Computed values

rev-vdW-DF2 gives CNH* on Co(0001) a shortest bond from adsorbate C to surface Co of 1.92 Å, a C-N bond length within the adsorbate of 1.25 Å and a N-H bond length within the adsorbate of 1.02 Å.

rev-vdW-DF2 predicts that adsorbed CCCHCC on Al/Co-terminated CoAl(110) has a shortest bond from adsorbate C to surface Co of 1.82 Å, a shortest bond from adsorbate C to surface Al of 2.14 Å, a longest C-C bond length within the adsorbate of 1.42 Å and a C-H bond length within the adsorbate of 1.10 Å.